DFT results

## Sr2LaNpO6 [P21/c]
r2SCAN results
abs(m_spin) on Np (SOC): 1.68 μB

## Al3Ir2Mn [P4/mmm]
r2SCAN results
abs(m_spin) on Mn (SOC): 3.04 μB

## Ca2Li3S6U [C2/m]
r2SCAN results
abs(m_spin) on U (SOC): 1.09 μB

## CrMg3N8Ta3 [R-3m]
r2SCAN results
abs(m_spin) on Cr (SOC): 2.31 μB